Calculated properties

When the initial uptake of (1-ethyl-1,4-cyclohexadiene)(ethylbenzene)ruthenium after the inhibitor butanal (100 Pa; a full layer wherever it stays) on bare Ru(0001) versus methylated amorphous SiO2 (a model of SiOCH), with 2.8 Si-CH3 and 1.4 OH per nm² (precursor at 10 Pa) is calculated with transition-state theory on rev-vdW-DF2//r²SCAN+rVV10 (no better than guessing on published processes) (remark: this method missed its lab check on sticking probabilities; first steps on ideal surfaces, not a film's selectivity; one patch of a glass that a learned potential made; the limits are for a further step that takes 1 s or no time; the slab may have a lower form; this approach missed its lab check on selectivity; uptake on Ru(0001) is rough; uptake on SiOCH may be too low), the lower limit of the common logarithm of the Ru(0001)-to-SiOCH uptake-rate ratio at 150 °C is -9.6, the lower limit of the common logarithm of the Ru(0001)-to-SiOCH uptake-rate ratio at 250 °C is -7.4, the lower limit of the common logarithm of the Ru(0001)-to-SiOCH uptake-rate ratio at 350 °C is -5.8, the upper bound on log10 of the uptake-rate ratio, Ru(0001) to SiOCH, at 150 °C is -7.1, the upper bound on log10 of the uptake-rate ratio, Ru(0001) to SiOCH, at 250 °C is -2.7 and the upper bound on log10 of the uptake-rate ratio, Ru(0001) to SiOCH, at 350 °C is -0.5.